Simulation summary

We ran r2SCAN ΔSCF on r2SCAN+rVV10 geometries on a surface Ga atom (bonded to 4 O, and to S of the adsorbate; 2.4 Å below the adsorbate-free surface's top heavy atom) beside intact adsorbed EtSH on a-InGaZnO4 (6.9 OH/nm²) (coverage 0.86 per nm²) (remark: its lab check passed, but had no case like this; one small patch, and a learned potential made the glass; the surface is metastable, as it has a lower form) and found that its core-level Ga 2p3/2 binding-energy shift (relative to the substrate's own line) is 0.46 eV, its initial-state part of the Ga 2p3/2 shift (relative to the substrate's own line) is 0.40 eV and its final-state (screening) part of the Ga 2p3/2 shift (relative to the substrate's own line) is 0.06 eV.